Simulation summary

LaAgOSe (P4/nmm, no. 129) by DFT-r2SCAN => calculated electronic band gap 1.66 eV
AuPt (P-6m2, no. 187) by N12 => lowest Γ-point phonon frequency excluding acoustic modes (imaginary reported as negative) 117.3 1/cm
Al6N5P (P31m), +2.4% biaxial strain in the (0001) plane, other dimensions held by DFT-HSE06 => calculated electronic band gap 4.03 eV
MgHfZn2 (Fm-3m, no. 225), keeping the MgTiZn2 lattice by DFT-PBEsol => electron-phonon coupling constant λ 0.174, 300 K electron mean free path 17.91 nm
NbMo4Si (Amm2, no. 38), +2% uniaxial deformation along [001] by HISS => volume per atom 15.3 A^3/atom
Cs3Bi3Te2SSe3 (Cm, no. 8) by DFT-PBEsol => calculated electronic band gap 0.97 eV
Mg2PdO4 (Cmmm, no. 65) by DFT-PBEsol => static dielectric constant 9.0
2H-silicon carbide (P63mc, no. 186), sheared by +2.25% between the [11-20] and [1-100] axes by DFT-r2SCAN => calculated electronic band gap 2.55 eV; vs experimental value: unstrained SiC (2H, P63mc): band gap = 3.2 eV
ordered PbSe0.2Te0.8 (C2/m, no. 12) by DFT-HSE06 => calculated electronic band gap 1.08 eV
1T-silicon ditelluride, -1% uniaxial deformation along [11-20] by r²SCAN+D3(BJ) => volume per atom 27.7 A^3/atom
Rb2KNbO4 (I-42m, no. 121) by DFT (LDA) => calculated minimum vertical band gap 3.253 eV
ScCd2BiO6 (R3, no. 146) by DFT (LDA) => calculated electronic band gap 1.09 eV
HfNi5 (Cmmm, no. 65), ε_biax = -3% in the (100) plane by DFT-r2SCAN => lattice constant a 3.776 Å, b lattice parameter 10.39 Å, lattice parameter c 3.544 Å, density 11.28 g/cm^3, mean nearest-neighbor separation 2.429 Å, shortest Hf–X distance (X in the first shell) 2.545 Å
Sr3NF3 (Pm-3m) by DFT-r2SCAN => reciprocal of the direction-averaged inverse hole effective mass 0.571 m_e
La3Sb2S (P-3m1, no. 164) by MACE-MPA-0 (machine-learned potential) => bulk elastic modulus 55 GPa
SnGe7C4 (P3m1), -0.5% uniaxial strain along [11-20] by GFN1-xTB (tight binding) => calculated electronic band gap 0.00 eV
SrAg2Te2 (P-3m1) by GW (G0W0 from r²SCAN) => calculated electronic band gap 1.83 eV
NaAg4Br5 (I4/mmm, no. 139), ε_biax = +1.6% in the (001) plane by MACE-MPA-0 (machine-learned potential) => lowest Γ-point phonon frequency excluding acoustic modes (imaginary reported as negative) 18.54 1/cm
CdZn3Se3Te (P3m1), +1.5% uniaxial strain along [11-20], other dimensions held by DFT-r2SCAN (remark: without LO-TO splitting) => highest-frequency Γ mode without LO–TO splitting 222 1/cm
wurtz-stannite Cu2CdSiSe4, sheared by +4.5% between the [100] and [001] axes by DFT-PBEsol (remark: without LO-TO splitting) => highest-frequency Γ mode without LO–TO splitting 406 1/cm
CuRh2Zn (I-4m2, no. 119), keeping the IrRh2Zn lattice by DFT-r2SCAN => mean nearest-neighbor separation 2.683 Å, average Cu-site bond length (12 nearest neighbors) 2.687 Å
ordered In0.25Ga0.75As (P3m1, no. 156) by DFT-r2SCAN => lowest Γ-point phonon frequency excluding acoustic modes (imaginary reported as negative) 42.01 1/cm, κ_l,avg (300 K) 19.84 W m-1 K-1, lattice thermal conductivity perpendicular to the c axis at room temperature 22.08 W m-1 K-1, c-axis lattice thermal conductivity at room temperature 15.38 W m-1 K-1, mean phonon thermal conductivity κ_ph at room temperature, excluding phonon-isotope scattering 20.11 W m-1 K-1
AuInSn (P42/mmc) by SCAN+rVV10 => volume per atom 23.4 A^3/atom
Rb2NiBr5 (I4mm, no. 107) by DFT-HSE06 => calculated electronic band gap 1.05 eV